First-principles data

crystal, space group, method, result
In₂AsP, I4̄2d, r2SCAN+rVV10, number of 5s electrons per indium atom in filled states 1.0; centre of gravity of the occupied In 5s states with respect to the top of the valence band -5.96 eV; number of 5p electrons per indium atom in filled states 1.7; number of 4s electrons per arsenic atom in filled states 1.5; centre of gravity of the occupied As 4s states with respect to the top of the valence band -10.54 eV; number of 4p electrons per arsenic atom in filled states 3.8
PuCaI₆, R3̄, r2SCAN+rVV10, electron band mass 5.80 m0